Q: What does GGA-PBEsol give for the (11-20) surface of SrIrCoO6 (#149) (7.6 Å film) (remark: doubtful)?
A: The net moment is 0.1 μB/atom.

Task: estimate the LDA+U result for MnPtS2O8 (C2/m) (remark: doubtful: a missing or small moment may come from starting with too little spin, or none).
Answer: net moment 0.4 μB/atom

Task: estimate the r²SCAN result for the (110) surface of Fe4PdNi5 (Pmmm) (6.1 Å film).
Answer: net moment 1.6 μB/atom

Q: What does HSE06 give for L12 Fe3Ga (Pm-3m)?
A: The net moment is 2.0 μB/atom.

Task: estimate the GGA-PBEsol result for a (110)-oriented film of GdCrO4 (about 10 Å thick).
Answer: net moment 1.3 μB/atom

Q: What does GGA-PBEsol give for the (110) surface of V2CrCo (P4/mmm) (4.1 Å film)?
A: The net moment is 0.0 μB/atom.

Q: What does GGA-PBEsol give for CrAl (Pnma) (remark: doubtful)?
A: The net moment is 0.0 μB/atom.

Task: estimate the HSEsol result for the (11-20) surface of Mn4NiAuN2 (P-6m2) (5.6 Å film).
Answer: net moment 1.9 μB/atom